First-principles data

formula	case	theory	remark	enthalpy change from reactants to products at 298 K [kJ mol⁻¹]	ΔG_rxn (100 °C, 1 bar) [kJ mol⁻¹]	ΔG_rxn (200 °C, 1 bar) [kJ mol⁻¹]	ΔG_rxn (300 °C, 1 bar) [kJ mol⁻¹]	ΔG_rxn (400 °C, 1 bar) [kJ mol⁻¹]
the gas-phase ligand exchange Pt(CH3)2(cod) + SiH2I2 → Pt(CH3)(cod)I + SiH2ICH3	cod: 1,5-cyclooctadiene	ωB97M-V//ωB97X-D3(BJ)	not checked against measurements	-84.9	-87.4	-87.9	-88.4	-88.8
oxygen-transfer redox reaction CuI(g) + N2O(g) → CuOI(g) + N2(g)	-	ωB97M-V//ωB97X-D3(BJ)	this method missed its lab check on transition metals' reaction enthalpies	-5.3	-10.6	-11.8	-13.2	-14.5